Simulation summary

Crystal & Space group & Functional & Result \\
\hline
TiNbAlC & P-3m1 & DFT-r2SCAN & ratio of the two largest principal plasma energies (smaller/larger) 1; solar absorptance α_s (flat surface) 48 %; visible light transmission (VLT) at 200 nm film thickness 0.00 %; −Re(ε)/Im(ε) at a wavelength of 555 nm 0.00; spectral reflectance at 555 nm 43 %; 555 nm reflectivity contrast between light polarizations 3 points \\
Y4CoCu3 & Pmm2 & DFT-r2SCAN & ratio of the two largest principal plasma energies (smaller/larger) 0.94; solar absorptance α_s (flat surface) 39 %; visible light transmission (VLT) at 200 nm film thickness 0.00 %; −Re(ε)/Im(ε) at a wavelength of 555 nm 0.48; spectral reflectance at 555 nm 58 %; 555 nm reflectivity contrast between light polarizations 14 points \\
Ca2Rh3Ga & R-3m & DFT-r2SCAN & ratio of the two largest principal plasma energies (smaller/larger) 0.84; solar absorptance α_s (flat surface) 37 %; visible light transmission (VLT) at 200 nm film thickness 0.00 %; −Re(ε)/Im(ε) at a wavelength of 555 nm 0.47; spectral reflectance at 555 nm 64 %; 555 nm reflectivity contrast between light polarizations 2 points \\
YAgAl2 & Cmcm & DFT-r2SCAN & ratio of the two largest principal plasma energies (smaller/larger) 0.93; solar absorptance α_s (flat surface) 44 %; visible light transmission (VLT) at 10 nm film thickness 19 %; −Re(ε)/Im(ε) at a wavelength of 633 nm 0.00; spectral reflectance at 633 nm 57 %; 633 nm reflectivity contrast between light polarizations 8 points \\
YS & Pm-3m & DFT-r2SCAN & ratio of the two largest principal plasma energies (smaller/larger) 1; solar absorptance α_s (flat surface) 59 %; visible light transmission (VLT) at 10 nm film thickness 71 %; −Re(ε)/Im(ε) at a wavelength of 633 nm 0.00; spectral reflectance at 633 nm 25 %; 633 nm reflectivity contrast between light polarizations 0 points \\
Ti5C4N & R-3m & r²SCAN+rVV10 & ratio of the two largest principal plasma energies (smaller/larger) 1; solar absorptance α_s (flat surface) 52 %; visible light transmission (VLT) at 10 nm film thickness 25 %; −Re(ε)/Im(ε) at a wavelength of 1064 nm 0.03; spectral reflectance at 1064 nm 45 %; 1064 nm reflectivity contrast between light polarizations 9 points \\
RhCuGa2 & Cmme & DFT-r2SCAN & ratio of the two largest principal plasma energies (smaller/larger) 0.88; solar absorptance α_s (flat surface) 45 %; visible light transmission (VLT) at 10 nm film thickness 18 %; −Re(ε)/Im(ε) at a wavelength of 633 nm 0.00; spectral reflectance at 633 nm 56 %; 633 nm reflectivity contrast between light polarizations 6 points \\
Ho4Mn3RuSi4 & P-4m2 & DFT-r2SCAN & ratio of the two largest principal plasma energies (smaller/larger) 1; solar absorptance α_s (flat surface) 50 %; visible light transmission (VLT) at 200 nm film thickness 0.00 %; −Re(ε)/Im(ε) at a wavelength of 555 nm 0.00; spectral reflectance at 555 nm 47 %; 555 nm reflectivity contrast between light polarizations 5 points \\
ThCu3 & P63/mmc & DFT-r2SCAN & ratio of the two largest principal plasma energies (smaller/larger) 0.90; solar absorptance α_s (flat surface) 34 %; visible light transmission (VLT) at 10 nm film thickness 29 %; −Re(ε)/Im(ε) at a wavelength of 633 nm 0.54; spectral reflectance at 633 nm 63 %; 633 nm reflectivity contrast between light polarizations 4 points \\
Ir2HfSi & Pnma & DFT-r2SCAN & ratio of the two largest principal plasma energies (smaller/larger) 0.94; solar absorptance α_s (flat surface) 47 %; visible light transmission (VLT) at 200 nm film thickness 0.00 %; −Re(ε)/Im(ε) at a wavelength of 555 nm 0.00; spectral reflectance at 555 nm 47 %; 555 nm reflectivity contrast between light polarizations 14 points \\
Ta2Te & P4/nmm & r²SCAN+rVV10 & ratio of the two largest principal plasma energies (smaller/larger) 1; solar absorptance α_s (flat surface) 48 %; visible light transmission (VLT) at 10 nm film thickness 22 %; −Re(ε)/Im(ε) at a wavelength of 633 nm 0.00; spectral reflectance at 633 nm 53 %; 633 nm reflectivity contrast between light polarizations 5 points \\
Sr3YIr8 & R3m & DFT-r2SCAN & ratio of the two largest principal plasma energies (smaller/larger) 1; solar absorptance α_s (flat surface) 32 %; visible light transmission (VLT) at 10 nm film thickness 15 %; −Re(ε)/Im(ε) at a wavelength of 633 nm 0.44; spectral reflectance at 633 nm 71 %; 633 nm reflectivity contrast between light polarizations 2 points \\
ZrSn2 & Fddd & r²SCAN+rVV10 & ratio of the two largest principal plasma energies (smaller/larger) 0.97; solar absorptance α_s (flat surface) 43 %; visible light transmission (VLT) at 10 nm film thickness 20 %; −Re(ε)/Im(ε) at a wavelength of 633 nm 0.00; spectral reflectance at 633 nm 53 %; 633 nm reflectivity contrast between light polarizations 9 points \\
SmPdZn & P-62m & DFT-r2SCAN & ratio of the two largest principal plasma energies (smaller/larger) 0.71; solar absorptance α_s (flat surface) 38 %; visible light transmission (VLT) at 10 nm film thickness 31 %; −Re(ε)/Im(ε) at a wavelength of 633 nm 0.37; spectral reflectance at 633 nm 56 %; 633 nm reflectivity contrast between light polarizations 2 points \\
Hf2NbTc3 & P4/mmm & DFT-r2SCAN & ratio of the two largest principal plasma energies (smaller/larger) 1; solar absorptance α_s (flat surface) 40 %; visible light transmission (VLT) at 10 nm film thickness 21 %; −Re(ε)/Im(ε) at a wavelength of 633 nm 0.00; spectral reflectance at 633 nm 46 %; 633 nm reflectivity contrast between light polarizations 0 points \\
Ga3Ge & Fm-3m & DFT-r2SCAN & ratio of the two largest principal plasma energies (smaller/larger) 1; solar absorptance α_s (flat surface) 8 %; visible light transmission (VLT) at 200 nm film thickness 0.00 %; −Re(ε)/Im(ε) at a wavelength of 555 nm 3.65; spectral reflectance at 555 nm 93 %; 555 nm reflectivity contrast between light polarizations 0 points \\
CoSnGe & F-43m & DFT-r2SCAN & ratio of the two largest principal plasma energies (smaller/larger) 1; solar absorptance α_s (flat surface) 45 %; visible light transmission (VLT) at 200 nm film thickness 0.00 %; −Re(ε)/Im(ε) at a wavelength of 555 nm 0.14; spectral reflectance at 555 nm 61 %; 555 nm reflectivity contrast between light polarizations 0 points \\
Hf3ZrN & Cm & r²SCAN+rVV10 & ratio of the two largest principal plasma energies (smaller/larger) 0.62; solar absorptance α_s (flat surface) 45 %; visible light transmission (VLT) at 10 nm film thickness 22 %; −Re(ε)/Im(ε) at a wavelength of 1550 nm 0.00; spectral reflectance at 1550 nm 60 %; 1550 nm reflectivity contrast between light polarizations 13 points \\
Ta6S & P-1 & DFT-r2SCAN & ratio of the two largest principal plasma energies (smaller/larger) 0.88; solar absorptance α_s (flat surface) 42 %; visible light transmission (VLT) at 10 nm film thickness 17 %; −Re(ε)/Im(ε) at a wavelength of 633 nm 0.00; spectral reflectance at 633 nm 57 %; 633 nm reflectivity contrast between light polarizations 3 points \\
Heusler Cu2HfAl & Fm-3m & DFT-r2SCAN & ratio of the two largest principal plasma energies (smaller/larger) 1; solar absorptance α_s (flat surface) 47 %; visible light transmission (VLT) at 200 nm film thickness 0.00 %; −Re(ε)/Im(ε) at a wavelength of 555 nm 0.12; spectral reflectance at 555 nm 49 %; 555 nm reflectivity contrast between light polarizations 0 points \\
ScHfSn & P63/mmc & DFT-r2SCAN & ratio of the two largest principal plasma energies (smaller/larger) 0.54; solar absorptance α_s (flat surface) 47 %; visible light transmission (VLT) at 10 nm film thickness 26 %; −Re(ε)/Im(ε) at a wavelength of 633 nm 0.00; spectral reflectance at 633 nm 51 %; 633 nm reflectivity contrast between light polarizations 0 points \\
VNi5Cu2 & I4/mmm & DFT-r2SCAN & ratio of the two largest principal plasma energies (smaller/larger) 0.79; solar absorptance α_s (flat surface) 31 %; visible light transmission (VLT) at 200 nm film thickness 0.00 %; −Re(ε)/Im(ε) at a wavelength of 555 nm 0.49; spectral reflectance at 555 nm 69 %; 555 nm reflectivity contrast between light polarizations 0 points \\
Zr5Bi & Cmmm & DFT-r2SCAN & ratio of the two largest principal plasma energies (smaller/larger) 0.84; solar absorptance α_s (flat surface) 41 %; visible light transmission (VLT) at 10 nm film thickness 21 %; −Re(ε)/Im(ε) at a wavelength of 633 nm 0.00; spectral reflectance at 633 nm 51 %; 633 nm reflectivity contrast between light polarizations 2 points \\
NbCr2 & P63/mmc & DFT-r2SCAN & ratio of the two largest principal plasma energies (smaller/larger) 0.90; solar absorptance α_s (flat surface) 38 %; visible light transmission (VLT) at 200 nm film thickness 0.00 %; −Re(ε)/Im(ε) at a wavelength of 555 nm 0.00; spectral reflectance at 555 nm 63 %; 555 nm reflectivity contrast between light polarizations 1 points \\
La2IrCu & P21/m & DFT-r2SCAN & ratio of the two largest principal plasma energies (smaller/larger) 0.87; solar absorptance α_s (flat surface) 44 %; visible light transmission (VLT) at 10 nm film thickness 27 %; −Re(ε)/Im(ε) at a wavelength of 350 nm 0.229; spectral reflectance at 350 nm 52 %; 350 nm reflectivity contrast between light polarizations 2 points \\
TaPd & P4/nmm & DFT-r2SCAN & ratio of the two largest principal plasma energies (smaller/larger) 1; solar absorptance α_s (flat surface) 44 %; visible light transmission (VLT) at 10 nm film thickness 18 %; −Re(ε)/Im(ε) at a wavelength of 633 nm 0.00; spectral reflectance at 633 nm 53 %; 633 nm reflectivity contrast between light polarizations 13 points \\
Pt2MnSi & Pmmm & DFT-r2SCAN & ratio of the two largest principal plasma energies (smaller/larger) 0.66; solar absorptance α_s (flat surface) 41 %; visible light transmission (VLT) at 10 nm film thickness 27 %; −Re(ε)/Im(ε) at a wavelength of 633 nm 0.28; spectral reflectance at 633 nm 57 %; 633 nm reflectivity contrast between light polarizations 15 points \\
Hf2Ni3 & I4/mmm & r²SCAN+rVV10 & ratio of the two largest principal plasma energies (smaller/larger) 0.99; solar absorptance α_s (flat surface) 48 %; visible light transmission (VLT) at 10 nm film thickness 28 %; −Re(ε)/Im(ε) at a wavelength of 633 nm 0.00; spectral reflectance at 633 nm 42 %; 633 nm reflectivity contrast between light polarizations 2 points \\
Ti4Mn3Rh & Pmmm & DFT-r2SCAN & ratio of the two largest principal plasma energies (smaller/larger) 0.94; solar absorptance α_s (flat surface) 42 %; visible light transmission (VLT) at 10 nm film thickness 21 %; −Re(ε)/Im(ε) at a wavelength of 633 nm 0.00; spectral reflectance at 633 nm 53 %; 633 nm reflectivity contrast between light polarizations 2 points \\
LiCu3Ge & P21/m & DFT-r2SCAN & ratio of the two largest principal plasma energies (smaller/larger) 0.89; solar absorptance α_s (flat surface) 34 %; visible light transmission (VLT) at 10 nm film thickness 34 %; −Re(ε)/Im(ε) at a wavelength of 633 nm 0.78; spectral reflectance at 633 nm 66 %; 633 nm reflectivity contrast between light polarizations 9 points \\
TaVC & P3m1 & r²SCAN+rVV10 & ratio of the two largest principal plasma energies (smaller/larger) 0.92; solar absorptance α_s (flat surface) 44 %; visible light transmission (VLT) at 10 nm film thickness 20 %; −Re(ε)/Im(ε) at a wavelength of 633 nm 0.00; spectral reflectance at 633 nm 52 %; 633 nm reflectivity contrast between light polarizations 5 points \\
AlNb3N4 & Pm-3m & DFT-r2SCAN & ratio of the two largest principal plasma energies (smaller/larger) 1; solar absorptance α_s (flat surface) 13 %; visible light transmission (VLT) at 10 nm film thickness 48 %; −Re(ε)/Im(ε) at a wavelength of 633 nm 4.99; spectral reflectance at 633 nm 92 %; 633 nm reflectivity contrast between light polarizations 0 points \\